reduced-density amorphous InGaZnO4 (ρ = 4.75 g cm⁻³), O atom (bonded to 2 In and 1 Ga at 1.84 to 2.12 Å), no defects, quench #5; HSE06 on r2SCAN geometries (remark: such values missed their lab check; a learned potential made the glass); ¹⁷O QCC (C_Q): 5.42 MHz